Calculated properties

BiSb3Se3Te3 [P1], neutral Te vacancy (next to 1 Bi and 2 Sb), 30-atom cell; HSE06@PBE; computed largest energy gap near the Fermi level 0.271 eV; computed E_gap (HOMO-LUMO) 0.271 eV
Zn2HgSeTe2 [P3m1], neutral copper in an interstitial position (Cu_i), 24-atom cell, from the pure elements; revPBE (remark: doubtful: it includes the strain energy of another functional's geometry); energy of formation 2.30 eV
Bi2OSe2, neutral selenium-site vacancy (VSe) (4-fold site) in a sheet, 20-atom cell; HSE06@PBE (remark: doubtful); VBM depth below vacuum 5.23 eV
SnGeSeTe [R3m]; HSE03; computed band-gap energy 0.24 eV
Sn3S2Se4 [Cm], nanosheet, 1 layer; DFT (LDA); ΔEf -0.32 eV per atom
(001) ordered Hf0.2Ti0.8N surface [I4/m], 8.7 Å film; DFT-PBE; DOS near EF (about ±0.2 eV) 0.460 states/eV per atom
In4GaAs2Sb3 [Cm], Pb substituting for In (site 3 of 4), 1 in 12; DFT-PBEsol; computed E_gap (HOMO-LUMO) 0.000 eV
WTaO4 [P-421m], (100) surface, 9.9 Å film; DFT-PBE; DOS near EF (about ±0.2 eV) 0.242 states/eV per atom